First-principles data

PW91 gives hexagonal CsZrCl3 (P63/mmc) a near-Fermi-level density of states (DOS, window half-width ≈ 0.2 eV) of 0.452 states/eV per atom.
PBEsol gives MgLa2TiO6 (P21/c) (+0.75% shear strain between [010] and [100]) an average electron effective mass of 2.04 m_0.
r²SCAN predicts that tetragonal NbZrC2 (P4/mmm) has a V/N of 12 Å³/atom.
PBE+D3(BJ) gives Hf2TaS3Se3 (P3m1) (-3.6% biaxial strain in the (0001) plane) a near-Fermi-level density of states (DOS, window half-width ≈ 0.2 eV) of 0.311 states/eV per atom, a strain-induced change in total energy of 30.29 meV/atom and a mean biaxial stress (tension positive) of -6.212 GPa.